[optB88-vdW] NbSnS3Se (space group P3m1), neutral Nb interstitial, 24-atom cell: density of states within about 0.4 eV of the Fermi level = 0.540 states/eV per atom
[GGA-PBEsol] orthorhombic TaHfSi (space group Amm2) (remark: doubtful: the average over energy may be far from the value at the Fermi level itself, and can even change the other way): density of states within about 0.4 eV of the Fermi level = 0.677 states/eV per atom
[TPSS] SiSn (space group R3m), Ga substituting for Si (next to 3 Si and 1 Sn), 6.25% Ga: density of states within about 0.4 eV of the Fermi level = 0.092 states/eV per atom
[GGA-PBEsol] tetragonal NiCoFe (space group I4mm), zinc incorporated on the iron sublattice, doped with 11.1% zinc: density of states within about 0.4 eV of the Fermi level = 1.089 states/eV per atom, spin polarisation near the Fermi level = -52.04 %, net spin moment of the cell = 39.67 μB, largest spin moment on one atom = 2.475 μB
[GGA-PBE] tetragonal In₅P₃Bi₂ (space group I4̄m2) (remark: doubtful): density of states within about 0.4 eV of the Fermi level = 0.105 states/eV per atom
[GGA-PBE] rhombohedral Cr₂Ti₃N₅ (space group R3̄m) (remark: not the ground state): density of states within about 0.4 eV of the Fermi level = 0.468 states/eV per atom, spin polarisation near the Fermi level = 15.89 %, largest spin moment on one atom = 2.112 μB
[AM05] orthorhombic AlBNP (space group Pmm2): density of states within about 0.4 eV of the Fermi level = 0.174 states/eV per atom
[GGA-PBEsol] orthorhombic WTaO₄ (space group Cmmm): density of states within about 0.4 eV of the Fermi level = 0.417 states/eV per atom